{"compound": "cubic Rb₂MnI₆", "space_group": "Fm3̄m, no. 225", "system": "(111) facet, film thickness 12.8 Å", "method": "PET-OMat-S (machine-learned potential)", "E_surf [J/m^2]": 0.03}